{"compound": "SrCuMnSe3", "space_group": "P21/m", "system": "(010) surface, 3.9 Å film", "method": "r2SCAN meta-GGA", "ionization potential [eV]": 5.02}
{"compound": "SrAu2In", "space_group": "No. 166", "system": "Ge on the In site (Ge_In), 1 out of 8", "method": "DFT (PBEsol)", "DOS near E_F (about ±0.4 eV) [states/eV per atom]": 0.459}
{"compound": "Mg3Sn2ZnO6", "space_group": "Pm", "method": "PBE0-1/3", "calculated largest gap near E_F [eV]": 4.280, "calculated highest occupied to lowest unoccupied eigenvalue gap [eV]": 4.280}
{"compound": "MgSc2Ir (110) surface", "space_group": "No. 225", "system": "slab thickness = 4.7 Å", "method": "BLYP", "remark": "doubtful: it includes the strain energy of another functional's geometry", "surface energy γ [J/m^2]": 0.91}
{"compound": "InAl2NP2 (100) surface", "space_group": "No. 44", "system": "slab thickness = 3.8 Å", "method": "HSE06 hybrid DFT", "mean distance to the closest neighbouring atom [angstrom]": 2.010, "separation of the film's two opposite outermost atomic planes [angstrom]": 2.809, "shortest nearest-neighbor distance [angstrom]": 1.794}
{"compound": "Ti4TaRu5 (110) surface", "space_group": "No. 123", "system": "slab thickness = 8.7 Å", "method": "AM05", "remark": "doubtful: it includes the strain energy of another functional's geometry", "surface energy γ [J/m^2]": 2.86}
{"compound": "Cd2ZnWO6", "space_group": "No. 14", "system": "Hg on the Zn site (Hg_Zn), 1 out of 4", "method": "GW (G0W0@PBEsol)", "calculated largest gap near E_F [eV]": 2.625, "calculated highest occupied to lowest unoccupied eigenvalue gap [eV]": 2.625}
{"compound": "RbTlIn2I2Cl2", "space_group": "No. 10", "method": "PBEsol0+SOC", "bulk modulus K [GPa]": 17}
{"compound": "Ta2Fe3Ga", "space_group": "No. 194", "system": "Pb on the Ga site (Pb_Ga), 1 out of 6", "method": "DFT (PBEsol)", "DOS near E_F (about ±0.4 eV) [states/eV per atom]": 0.910, "spin polarization near the Fermi level [%]": 4.97, "net magnetic moment of the simulation cell (spin only) [μ_B]": 26.29, "largest local spin magnetic moment μ_spin [μ_B]": 1.563}
{"compound": "Mg12PdIn3", "space_group": "P4/mmm", "method": "PET-OMat-S (machine-learned potential)", "formation enthalpy [eV per atom]": -0.14}
{"compound": "La4PdAg3", "space_group": "No. 123", "system": "Pt on the Ag site (Pt_Ag) (14-fold site), 1 out of 12", "method": "r2SCAN meta-GGA", "DOS near E_F (about ±0.4 eV) [states/eV per atom]": 0.877}
{"compound": "SrH2PbO2Br2 (010) surface", "space_group": "No. 8", "system": "slab thickness = 6.0 Å", "method": "HSE06 hybrid DFT", "calculated electronic band gap [eV]": 4.29}
{"compound": "MgSc4AgZn2 (11-20) surface", "space_group": "No. 166", "system": "slab thickness = 9.6 Å", "method": "HSEsol", "work function φ [eV]": 3.93}
{"compound": "tetragonal barium molybdate", "method": "HSE06 hybrid DFT", "formation enthalpy [eV per atom]": -2.58, "observed": "formation enthalpy = -1516.3 kJ/mol, or -2.6192 eV/atom (tetragonal, 298 K)"}
{"compound": "Sc2MnGaC", "space_group": "C2/m", "method": "MS-PBEl", "calculated electronic band gap [eV]": 0.00}
{"compound": "ThCd2", "space_group": "No. 191", "method": "HISS", "remark": "doubtful", "DOS near E_F (about ±0.2 eV) [states/eV per atom]": 0.703, "average band velocity magnitude at E_F [10⁵ m/s]": 4.999}